Crystal  Space group  Case  Functional  Remark  Density of states within about 0.4 eV of the Fermi level [states/eV per atom]
Au₂CuPd₅  I4/mmm  -  r²SCAN+SOC  -  0.969
MoNb₂Se₂Te₄  P3m1  P_Se defect (site 1 of 2), 1 out of 8  HSE06  doubtful: the cells may differ in a second way, such as a distortion that only some of them made, so their differences needn't come from the stated change  0.476